{"formula": "heavily doped InGaZnO4 (R3m) in which 1.4×10²¹ iodine atoms per cm³ replace 2.78% of the oxygen atoms", "case": "crystal with Ga and Zn in separate layers, periodic array of neutral dopants, site beside 1 Ga and 3 Zn, at the undoped r2SCAN lattice, no spin-orbit coupling", "xc": "LAK on r2SCAN geometries", "remark": "not checked against measurements; the valence band edge is ill-defined", "mean energy of the I p level in the valence band above the valence band edge [eV]": -0.11, "bottom of the I p level in the valence band (above the valence band edge) [eV]": -0.23, "top of the I-p-derived valence-band states above the valence band maximum [eV]": -0.01, "fractional occupation of the I p level in the VB [%]": 100, "share on I of the I p level in the valence band [%]": 28}